Within r2SCAN, Na2AcLaSe4 (P2/m) (with the lattice vectors of Na2AcYSe4) is found to have an εs of 12.6. Bi2O2ClI (P4mm) was studied in PBEsol, where its εs equals 42.5. ordered Hf0.25Zr0.75O2 (P1) was studied in PBEsol, where its εs equals 25.1. Within PBEsol, Ca4Mg2Sb3As (Cm) (remark: doubtful) is found to have an εs of 17.7. Sr4ZrPb3O12 (P-1) ((010) in-plane biaxial strain of +1.6%) was studied in r2SCAN, where its εs equals 28.8. SrHN (Cmcm) was studied in r2SCAN, where its εs equals 11.6. As measured, unstrained CaSiO3 (α, C2/c) has a static permittivity of 6.82 (ceramic, microwave frequency). Within r2SCAN, two-layer pseudowollastonite (calcium metasilicate) (uniaxially strained by +1.2% along [001]) is found to have an εs of 9.2. InGaAl3P5 (Imm2) ((001) in-plane biaxial strain of -0.5%) was studied in PBEsol, where its εs equals 11.5. Within PBEsol, Fr2AsCl5 (I4mm) ((001) in-plane biaxial strain of +0.75%) is found to have an εs of 7.0. Within PBEsol, NaLuO2 (P63/mmc) (uniaxially strained by +2% along [1-100]) is found to have an εs of 15.7. In the lab, CsBr (Pm-3m) shows a static permittivity of 6.51 (298 K, at 1 MHz). cesium bromide (CsBr) (P63/mmc) was studied in PBEsol, where its εs equals 5.5. BaH4O2BrCl (Cm) was studied in PBEsol, where its εs equals 4.6. bismuth oxysulfide (Bi2O2S) (C2/c) was studied in PBEsol, where its εs equals 70.3. Within r2SCAN, ordered Ba0.5Sr0.5O2 (Pmmn) (m/n superlattice, m = 2, n = 2) is found to have an εs of 10.3. ilmenite cadmium metastannate (ε_biax = +2.4% in the (10-10) plane, all other strains zero) was studied in r2SCAN, where its εs equals 13.5. When unstrained Ga2S3 (γ, F-43m) is measured, the static permittivity is 7.5 (298 K, infrared reflectivity). Within PBEsol, hexagonal gallium(III) sulfide ((0001) in-plane biaxial strain of -1%) is found to have an εs of 10.4. Within PBEsol, CaZnO2 (Pnma) is found to have an εs of 22.5. Within r2SCAN, Ca6ZrSe8 (Fm-3m) (+2.4% biaxial strain in the (111) plane) is found to have an εs of 13.2. CsI2Cl (R-3m) was studied in PBEsol, where its εs equals 11.1. Experimentally, unstrained SrSnO3 (perovskite, Pnma) has a static permittivity of 18 (ceramic, 293 K, at 1 MHz). Within PBEsol, strontium stannate (SrSnO3) (Imma) (sheared by +0.75% between the [010] and [100] axes) is found to have an εs of 19.6. Within PBEsol, Ca2SnF8 (C2/m) (sheared by +2.25% between the [010] and [001] axes) is found to have an εs of 8.0. ScAlTa2O8 (P2/m) was studied in PBEsol, where its εs equals 51.6. Within r2SCAN, CsMgAuSe2 (Cmme) is found to have an εs of 8.9. wolframite-type ScTaO4 (P2/c) was studied in r2SCAN, where its εs equals 22.2. CaAg2Se2 (P-3m1) (on the lattice of SrAg2Se2) was studied in r2SCAN (remark: doubtful), where its εs equals 21.2. Within r2SCAN, CaBi2SnO6 (R3) (pressure: 6 GPa) is found to have an εs of 39.5. Be2CuInTe4 (I-42m) (with the lattice vectors of Be2CuGaTe4) was studied in r2SCAN, where its εs equals 10.3. Ba2CaS3 (P-3m1) was studied in r2SCAN, where its εs equals 12.8. Within r2SCAN, Mg2NaAlTe4 (I-42m) (on the lattice of Mg2AgAlTe4) is found to have an εs of 7.0. In experiments on Y2O3 (Ia-3), the static permittivity is 15 (approximate value). A-type yttrium oxide was studied in PBEsol, where its εs equals 19.3. RbIrTe2 (P63/mmc) (with the lattice vectors of CsIrTe2) was studied in PBEsol (remark: doubtful), where its εs equals 16.0. As measured, Bi2O3 (P21/c) has a static permittivity of 18.2 (298 K, at 2 MHz). epsilon-bismuth oxide was studied in r2SCAN, where its εs equals 31.0.